DFT results

Formula  System  Method  Remark  ¹⁷O quadrupolar coupling constant C_Q [MHz]
a-InGaZnO₄ at a low density of 5.53 g/cm³  O atom (bonded to 1 In, 1 Ga and 2 Zn; 3.19 Å from the defect) at an O vacancy (charge 0; the missing O was bonded to 2 In and 1 Ga; nearest metals Ga at 1.8 Å, In at 1.8 Å, In at 2.7 Å, Ga at 2.9 Å and Zn at 3.3 Å)  HSE06 on r2SCAN geometries  such values missed their lab check; a learned potential made the glass  -4.31